Simulation summary

Compound & Symmetry & Case & Method & Result \\
\hline
tetragonal Ba1 Cu2 N1 Si2 & I4/mmm, #139 & - & DFT (PBEsol) & lowest zone-center optical phonon frequency (negative if imaginary) 100.1 cm-1 \\
rhombohedral As4 Ga4 S1 Zn1 & R3m, #160 & - & DFT (PBEsol) & lowest zone-center optical phonon frequency (negative if imaginary) 42.29 cm-1 \\
tetragonal Bi1 In1 & P4/nmm, #129 & +2.25% shear deformation between [100] and [001] & DFT (PBEsol) & lowest zone-center optical phonon frequency (negative if imaginary) 39.72 cm-1 \\
monoclinic Al2 As4 Ba2 Ca1 & C2/m, #12 & - & DFT (PBEsol) & lowest zone-center optical phonon frequency (negative if imaginary) 54.79 cm-1; isotropic average of the lattice thermal conductivity tensor at 300 K 2.352 W/(m K); average κ_L at 300 K (isotopically pure) 2.360 W/(m K) \\